| crystal | case | method | remark | result |
|---|---|---|---|---|
| α-cristobalite SiO2(101) with 4.9 single silanols per nm² | etch step (*O)2ZrF2 + HF(g) → (*O)ZrF3···*OH (HF adding across the Zr-O back bond; once the site has reacted with 1 HF; Zr in place of the reacting Si atom; the site also has a dative bond to *OH), 1.63 nm² cell | transition-state theory on ωB97M-V//r2SCAN+rVV10 | r2SCAN+rVV10 missed its lab check on barriers | log10 r (r in s⁻¹ per free site) from the gas phase at 1 Torr, 600 °C 4.7; log10 k_ads→TS (s⁻¹) at 25 °C, adsorbed state as reactant 9.8; log10 k_ads→TS (s⁻¹) at 250 °C, adsorbed state as reactant 11.3; log10 k_ads→TS (s⁻¹) at 600 °C, adsorbed state as reactant 12.1 |
| rearranged form of amorphous InGaZnO4 with OH, after replacing 1.7 OH per nm² by Br | removal of one surface atom as ZnBr2(g), 1.16 nm² cell | rev-vdW-DF2//r2SCAN+rVV10 | not checked against measurements; an upper bound; one patch of a glass that a learned potential made | energy required for removal at the least strongly held site found, any ligands being taken from the surface 4.05 eV |
| wurtzite zinc oxide | P substituting for Zn, q = +3, without phonon-carrier scattering, orientational average | HSE06 (partly with r2SCAN force constants) + T-matrix and Boltzmann transport | the same calculation in r2SCAN missed its lab check on dopants that give free carriers; the defect's scattering is probably a little low | phonon thermal conductivity at 300 K and a defect density of 1 × 10¹⁷ cm⁻³ 54.0 W/(m K); kL (300 K, defect conc. 1e18 cm⁻³) 52.5 W/(m K); phonon thermal conductivity at 300 K and a defect density of 1 × 10¹⁹ cm⁻³ 43.6 W/(m K); kph (300 K, defect conc. 1e20 cm⁻³) 23.9 W/(m K); κL at 300 K with 1 × 10²¹ defects/cm³ 9.10 W/(m K) |
| BF3* → BF2* + F* on Mo(110) | - | harmonic transition-state theory on rev-vdW-DF2 | this method missed its lab check on barriers | 200 °C forward rate constant, log10(k/s⁻¹) 9.2; 300 °C forward rate constant, log10(k/s⁻¹) 9.9; 400 °C forward rate constant, log10(k/s⁻¹) 10.3; log10 of the backward rate constant in site⁻¹ s⁻¹ at 300 °C and unit coverages 9.5; common logarithm of the reaction probability per molecule striking the surface from the gas at 300 °C -1.0 |